First-principles data

Compound & Space group & System & Method & Remark & Result \\
\hline
trigonal Cu₂ScGaO₄ & P-3m1, No. 164 & O monovacancy, Wyckoff 2d, x = 1/3, y = 2/3, z = 0.42 & HSE06 & further charges may be stable & transition level above valence band (+2/+1) 0.36 eV; transition level below conduction band (+2/+1) 2.17 eV; transition level above valence band (+1/0) 0.76 eV; transition level below conduction band (+1/0) 1.76 eV \\
monoclinic C₈H₂₀Cl₄N₂Pb & P2₁/c, No. 14 & S on the Cl site, crystallographic site 4e, x/a = 0.04, y/b = 0.69, z/c = 0.22 & DD-RSH-CAM & further charges may be stable; By its imaginary polar vibration the perfect crystal would distort at 0 K, and these numbers are for the undistorted form & transition level above valence band (+1/0) 1.85 eV; transition level below conduction band (+1/0) 3.48 eV; transition level above valence band (0/-1) 2.02 eV; transition level below conduction band (0/-1) 3.31 eV \\
LaBiO4 & C2/c & interstitial Bi & HSE06 & - & transition level above valence band (+3/+1) 1.88 eV; transition level below conduction band (+3/+1) 0.57 eV \\
monoclinic Ba₂MgSi₂O₇ & - & Mg antisite on the Ba site & r²SCAN with HSE06 band edges & - & transition level above valence band (+1/0) 1.35 eV; transition level below conduction band (+1/0) 4.91 eV; transition level above valence band (0/-1) 5.66 eV; transition level below conduction band (0/-1) 0.60 eV \\
tetragonal MgAs₂ & I4₁22, No. 98 & C on the As site & r²SCAN with HSE06 band edges & - & transition level above valence band (+1/0) 0.30 eV; transition level below conduction band (+1/0) 1.18 eV; transition level above valence band (0/-1) 0.55 eV; transition level below conduction band (0/-1) 0.94 eV \\
rhombohedral Ba₆SrZr(BO₃)₆ & R-3, No. 148 & Li on the Sr site & r²SCAN with HSE06 band edges & further charges may be stable & transition level above valence band (0/-1) 1.52 eV; transition level below conduction band (0/-1) 4.36 eV \\
baddeleyite-type HfO₂ & - & O monovacancy, crystallographic site 4e, x/a = 0.43, y/b = 0.17, z/c = 0.66 & r²SCAN with HSE06 band edges & further charges may be stable & transition level above valence band (+2/+1) 3.54 eV; transition level below conduction band (+2/+1) 2.15 eV; transition level above valence band (+1/0) 4.08 eV; transition level below conduction band (+1/0) 1.61 eV; transition level above valence band (0/-1) 5.28 eV; transition level below conduction band (0/-1) 0.41 eV \\
orthorhombic CsTmZnSe₃ & Cmcm, No. 63 & Tm antisite on the Cs site & HSE06 & 4f levels left out & transition level above valence band (+2/+1) 2.30 eV; transition level below conduction band (+2/+1) 0.77 eV; transition level above valence band (+1/-1) 2.38 eV; transition level below conduction band (+1/-1) 0.69 eV; transition level above valence band (-1/-2) 2.83 eV; transition level below conduction band (-1/-2) 0.24 eV \\